Simulation summary

Calculations on the reaction Ti(N(CH3)2)2Cl2* → Ti(N(CH3)2)Cl2* + N(CH3)2* on Al-terminated Al3Ti(110) precovered with 2.9 N(CH3)2 per nm² (1.4 nm² cell) with rev-vdW-DF2 (remark: the layer rearranges into a higher form than its reference, and a lower one may exist) yield a breaking Ti-N bond distance at the TS of 2.93 Å, a TS imaginary mode frequency with a frozen slab (absolute value) of 50 cm-1 and a ZPE(TS) − ZPE(reactant state) of 0.02 eV.